cesium sodium cadmium antimonide (CsNaCd₂Sb₂) (#164), (112̄0) face, 4.8 Å slab by PBEsol -> E_vac − E_VBM 3.6 eV
MnOF₂ (010) surface (#14), 7.4 Å slab by r2SCAN -> E_vac − E_VBM 6.3 eV
BaSrPt intermetallic (#216), (110) face, 10.5 Å slab by r2SCAN+SOC -> E_vac − E_VBM 2.4 eV
SnSi3C2Ge2 (Fmm2), (110) surface, 12.3 Å film by PBEsol -> E_vac − E_VBM 4.7 eV
calcium lead bromide (CaPb₂Br₆) (#12), nanosheet, 1 monolayer by sX-LDA -> E_vac − E_VBM 7.7 eV
Cd₄HgS₃Se₂ (010) surface (#160), 6.3 Å slab by HSE06 -> E_vac − E_VBM 6.3 eV
cesium yttrium thallium selenide (CsY₂TlSe₄) (#187), (112̄0) face, 6.2 Å slab by r2SCAN -> E_vac − E_VBM 4.2 eV
Pb₂SeTe (100) surface (#59), 8.8 Å slab by HSE06 -> E_vac − E_VBM 4.9 eV
ruthenium copper oxide (Ru₂CuO₆) (#136), (100) face, 9.0 Å slab by HSE06 -> E_vac − E_VBM 6.8 eV
YScAl2N4 (R3m), (11-20) surface, 4.7 Å film by HISS -> E_vac − E_VBM 4.5 eV
indium gallium selenide (InGaSe₂) (#25), nanosheet, 1 monolayer by r2SCAN -> E_vac − E_VBM 6.0 eV
SbSeCl (#11), nanosheet, thickness of 3 layers by EV93 -> E_vac − E_VBM 5.6 eV
Ag₂TlAsS₄ (010) surface (#23), 6.8 Å slab by WC -> E_vac − E_VBM 5.2 eV
sodium cadmium arsenide (Na₄CdAs₂) (#166), (112̄0) face, 12.8 Å slab by r2SCAN -> E_vac − E_VBM 3.7 eV
anatase hafnium(IV) oxide (110) surface (#141), 4.2 Å slab by HSE06@PBE -> E_vac − E_VBM 6.6 eV
AgInS2 (Pmn21), (100) surface, 8.2 Å film by BEEF-vdW -> E_vac − E_VBM 6.1 eV
cobalt phosphoselenide (100) surface (#14), 16.6 Å slab by BEEF-vdW -> E_vac − E_VBM 5.2 eV
strontium hafnium sulfide (Sr₂HfS₄) (#55), (100) face, 10.9 Å slab by rev-vdW-DF2 -> E_vac − E_VBM 5.4 eV
rubidium zinc phosphide (RbZnP) (#194), (112̄0) face, 10.1 Å slab by HISS -> E_vac − E_VBM 4.1 eV
SrLa₂S₂F₄ (100) surface (#139), 6.0 Å slab by HISS -> E_vac − E_VBM 5.3 eV
Ag2HgBr4 (I-42m), (101) surface, 5.4 Å film by r2SCAN -> E_vac − E_VBM 6.7 eV
zirconium tungsten molybdenum sulfide (ZrWMoS₆) (#8), nanosheet, 1 monolayer by r2SCAN+rVV10 -> E_vac − E_VBM 6.3 eV
β-tricalcium dinitride (101̄0) surface, 5.3 Å slab by HSE06 -> E_vac − E_VBM 2.7 eV
Zn5S4Te (I-4), (100) surface, 4.3 Å film by r2SCAN+D3(BJ) -> E_vac − E_VBM 6.0 eV